Calculated properties

Within a collision-limit estimate on r2SCAN-D4//PBE0-D3(BJ), the gas-phase reaction LaCp2(NEt2) → LaCp2 + NEt2 (remark: not checked against measurements) is found to have a log10 of the upper limit to the high-pressure-limit rate constant (s⁻¹) at 200 °C of -16.0, a log10 of the upper limit to the high-pressure-limit rate constant (s⁻¹) at 300 °C of -9.8 and a log10 of the upper limit to the high-pressure-limit rate constant (s⁻¹) at 400 °C of -5.5.
Within a collision-limit estimate on r2SCAN-D4//PBE0-D3(BJ), the gas-phase reaction PH2(CF3) → PH2 + CF3 (remark: not checked against measurements) is found to have a log10 of the upper limit to the high-pressure-limit rate constant (s⁻¹) at 200 °C of -12.2, a log10 of the upper limit to the high-pressure-limit rate constant (s⁻¹) at 300 °C of -6.9 and a log10 of the upper limit to the high-pressure-limit rate constant (s⁻¹) at 400 °C of -3.2.
the gas-phase reaction Sn(dmap)2 → Sn(dmap) + dmap (dmap: 1-dimethylamino-2-propoxo) was studied in a collision-limit estimate on CCSD(T)//PBE0-D3(BJ) (remark: not checked against measurements), where its log10 of the upper limit to the high-pressure-limit rate constant (s⁻¹) at 200 °C equals -23.5, its log10 of the upper limit to the high-pressure-limit rate constant (s⁻¹) at 300 °C equals -15.6 and its log10 of the upper limit to the high-pressure-limit rate constant (s⁻¹) at 400 °C equals -10.0.
Within a collision-limit estimate on PBE0-D3(BJ), the gas-phase reaction BF3 → BF2 + F (remark: not checked against measurements) is found to have a log10 of the upper limit to the high-pressure-limit rate constant (s⁻¹) at 200 °C of -58.4, a log10 of the upper limit to the high-pressure-limit rate constant (s⁻¹) at 300 °C of -45.1 and a log10 of the upper limit to the high-pressure-limit rate constant (s⁻¹) at 400 °C of -35.7.
the gas-phase reaction Ni(nacnac)2 → Ni(nacnac) + nacnac (nacnac: N,N'-dimethyl-2,4-pentanediiminato) was studied in a collision-limit estimate on PBE0-D3(BJ) (remark: not checked against measurements), where its log10 of the upper limit to the high-pressure-limit rate constant (s⁻¹) at 200 °C equals -18.5, its log10 of the upper limit to the high-pressure-limit rate constant (s⁻¹) at 300 °C equals -11.6 and its log10 of the upper limit to the high-pressure-limit rate constant (s⁻¹) at 400 °C equals -6.8.
the gas-phase reaction InH2(SMe) → InH2 + SMe was studied in a collision-limit estimate on CCSD(T)//PBE0-D3(BJ) (remark: not checked against measurements), where its log10 of the upper limit to the high-pressure-limit rate constant (s⁻¹) at 200 °C equals -16.0, its log10 of the upper limit to the high-pressure-limit rate constant (s⁻¹) at 300 °C equals -10.2 and its log10 of the upper limit to the high-pressure-limit rate constant (s⁻¹) at 400 °C equals -6.1.
Within a collision-limit estimate on r2SCAN-D4//PBE0-D3(BJ), the gas-phase reaction [Ca(OiPr)2]2 → 2 Ca(OiPr)2 (remark: not checked against measurements) is found to have a log10 of the upper limit to the high-pressure-limit rate constant (s⁻¹) at 200 °C of -5.9, a log10 of the upper limit to the high-pressure-limit rate constant (s⁻¹) at 300 °C of -1.0 and a log10 of the upper limit to the high-pressure-limit rate constant (s⁻¹) at 400 °C of 2.5.
Within a collision-limit estimate on ωB97M(2)//PBE0-D3(BJ), the gas-phase reaction Zr(CF3)Cl3 → ZrCl3 + CF3 (remark: not checked against measurements) is found to have a log10 of the upper limit to the high-pressure-limit rate constant (s⁻¹) at 200 °C of -10.8, a log10 of the upper limit to the high-pressure-limit rate constant (s⁻¹) at 300 °C of -5.6 and a log10 of the upper limit to the high-pressure-limit rate constant (s⁻¹) at 400 °C of -2.0.
the gas-phase reaction InMe2(SiMe3) → InMe2 + SiMe3 was studied in a collision-limit estimate on ωB97M(2)//PBE0-D3(BJ) (remark: not checked against measurements), where its log10 of the upper limit to the high-pressure-limit rate constant (s⁻¹) at 200 °C equals -10.5, its log10 of the upper limit to the high-pressure-limit rate constant (s⁻¹) at 300 °C equals -5.4 and its log10 of the upper limit to the high-pressure-limit rate constant (s⁻¹) at 400 °C equals -1.9.
Within a collision-limit estimate on PBE0-D3(BJ), the gas-phase reaction Ti(NMe2)3(acac) → Ti(NMe2)2(acac) + NMe2 (acac: acetylacetonato) (remark: not checked against measurements) is found to have a log10 of the upper limit to the high-pressure-limit rate constant (s⁻¹) at 200 °C of -4.9, a log10 of the upper limit to the high-pressure-limit rate constant (s⁻¹) at 300 °C of -0.6 and a log10 of the upper limit to the high-pressure-limit rate constant (s⁻¹) at 400 °C of 2.5.
the gas-phase reaction TeMe(NiPr2) → TeMe + NiPr2 was studied in a collision-limit estimate on ωB97M(2)//PBE0-D3(BJ) (remark: not checked against measurements; spin-orbit coupling is treated only roughly), where its log10 of the upper limit to the high-pressure-limit rate constant (s⁻¹) at 200 °C equals 0.0, its log10 of the upper limit to the high-pressure-limit rate constant (s⁻¹) at 300 °C equals 3.3 and its log10 of the upper limit to the high-pressure-limit rate constant (s⁻¹) at 400 °C equals 5.7.
Within a collision-limit estimate on ωB97M(2)//PBE0-D3(BJ), the gas-phase reaction As(OSiMe3)3 → As(OSiMe3)2 + OSiMe3 (remark: not checked against measurements) is found to have a log10 of the upper limit to the high-pressure-limit rate constant (s⁻¹) at 200 °C of -23.9, a log10 of the upper limit to the high-pressure-limit rate constant (s⁻¹) at 300 °C of -16.1 and a log10 of the upper limit to the high-pressure-limit rate constant (s⁻¹) at 400 °C of -10.6.
Within a collision-limit estimate on CCSD(T)//PBE0-D3(BJ), the gas-phase reaction IrCp(C4H6) → Ir(C4H6) + Cp (C4H6: butadiene) (remark: not checked against measurements) is found to have a log10 of the upper limit to the high-pressure-limit rate constant (s⁻¹) at 200 °C of -37.3, a log10 of the upper limit to the high-pressure-limit rate constant (s⁻¹) at 300 °C of -27.1 and a log10 of the upper limit to the high-pressure-limit rate constant (s⁻¹) at 400 °C of -20.0.
the gas-phase reaction SiF3(OtBu) → SiF3 + OtBu was studied in a collision-limit estimate on r2SCAN-D4//PBE0-D3(BJ) (remark: not checked against measurements), where its log10 of the upper limit to the high-pressure-limit rate constant (s⁻¹) at 200 °C equals -36.0, its log10 of the upper limit to the high-pressure-limit rate constant (s⁻¹) at 300 °C equals -26.3 and its log10 of the upper limit to the high-pressure-limit rate constant (s⁻¹) at 400 °C equals -19.5.
Within a collision-limit estimate on ωB97M(2)//PBE0-D3(BJ), the gas-phase reaction LiMe → Li + Me (remark: not checked against measurements) is found to have a log10 of the upper limit to the high-pressure-limit rate constant (s⁻¹) at 200 °C of -6.2, a log10 of the upper limit to the high-pressure-limit rate constant (s⁻¹) at 300 °C of -2.4 and a log10 of the upper limit to the high-pressure-limit rate constant (s⁻¹) at 400 °C of 0.3.
the gas-phase reaction SnCl3(OSiH3) → SnCl2(OSiH3) + Cl was studied in a collision-limit estimate on ωB97M(2)//PBE0-D3(BJ) (remark: not checked against measurements), where its log10 of the upper limit to the high-pressure-limit rate constant (s⁻¹) at 200 °C equals -22.0, its log10 of the upper limit to the high-pressure-limit rate constant (s⁻¹) at 300 °C equals -15.2 and its log10 of the upper limit to the high-pressure-limit rate constant (s⁻¹) at 400 °C equals -10.4.
the gas-phase reaction Ti(iPr)(NMe2)3 → Ti(NMe2)3 + iPr was studied in a collision-limit estimate on CCSD(T)//PBE0-D3(BJ) (remark: not checked against measurements), where its log10 of the upper limit to the high-pressure-limit rate constant (s⁻¹) at 200 °C equals -7.9, its log10 of the upper limit to the high-pressure-limit rate constant (s⁻¹) at 300 °C equals -3.1 and its log10 of the upper limit to the high-pressure-limit rate constant (s⁻¹) at 400 °C equals 0.3.
Within a collision-limit estimate on ωB97M-V//PBE0-D3(BJ), the gas-phase reaction SiH3 → SiH2 + H (remark: not checked against measurements) is found to have a log10 of the upper limit to the high-pressure-limit rate constant (s⁻¹) at 200 °C of -14.8, a log10 of the upper limit to the high-pressure-limit rate constant (s⁻¹) at 300 °C of -9.4 and a log10 of the upper limit to the high-pressure-limit rate constant (s⁻¹) at 400 °C of -5.6.
the gas-phase reaction WF5(OMe) → WF5 + OMe was studied in a collision-limit estimate on ωB97M(2)//PBE0-D3(BJ) (remark: not checked against measurements), where its log10 of the upper limit to the high-pressure-limit rate constant (s⁻¹) at 200 °C equals -22.8, its log10 of the upper limit to the high-pressure-limit rate constant (s⁻¹) at 300 °C equals -15.4 and its log10 of the upper limit to the high-pressure-limit rate constant (s⁻¹) at 400 °C equals -10.3.
the gas-phase reaction GeI → Ge + I was studied in a collision-limit estimate on ωB97M(2)//PBE0-D3(BJ) (remark: not checked against measurements; spin-orbit coupling is treated only roughly), where its log10 of the upper limit to the high-pressure-limit rate constant (s⁻¹) at 200 °C equals -15.5, its log10 of the upper limit to the high-pressure-limit rate constant (s⁻¹) at 300 °C equals -10.3 and its log10 of the upper limit to the high-pressure-limit rate constant (s⁻¹) at 400 °C equals -6.6.
Within a collision-limit estimate on ωB97M-V//PBE0-D3(BJ), the gas-phase reaction MoF3 → MoF2 + F (remark: not checked against measurements) is found to have a log10 of the upper limit to the high-pressure-limit rate constant (s⁻¹) at 200 °C of -41.1, a log10 of the upper limit to the high-pressure-limit rate constant (s⁻¹) at 300 °C of -31.0 and a log10 of the upper limit to the high-pressure-limit rate constant (s⁻¹) at 400 °C of -23.8.
Within a collision-limit estimate on ωB97M-V//PBE0-D3(BJ), the gas-phase reaction NbF4 → NbF3 + F (remark: not checked against measurements; a ground state's spin is unsure) is found to have a log10 of the upper limit to the high-pressure-limit rate constant (s⁻¹) at 200 °C of -43.5, a log10 of the upper limit to the high-pressure-limit rate constant (s⁻¹) at 300 °C of -32.9 and a log10 of the upper limit to the high-pressure-limit rate constant (s⁻¹) at 400 °C of -25.4.
Within a collision-limit estimate on CCSD(T)//PBE0-D3(BJ), the gas-phase reaction GaCl2(NEt2) → GaCl2 + NEt2 (remark: not checked against measurements) is found to have a log10 of the upper limit to the high-pressure-limit rate constant (s⁻¹) at 200 °C of -15.8, a log10 of the upper limit to the high-pressure-limit rate constant (s⁻¹) at 300 °C of -9.6 and a log10 of the upper limit to the high-pressure-limit rate constant (s⁻¹) at 400 °C of -5.2.
Within a collision-limit estimate on ωB97M-V//PBE0-D3(BJ), the gas-phase reaction Se(iBu)Cl → SeCl + iBu (remark: not checked against measurements) is found to have a log10 of the upper limit to the high-pressure-limit rate constant (s⁻¹) at 200 °C of -9.6, a log10 of the upper limit to the high-pressure-limit rate constant (s⁻¹) at 300 °C of -4.6 and a log10 of the upper limit to the high-pressure-limit rate constant (s⁻¹) at 400 °C of -1.1.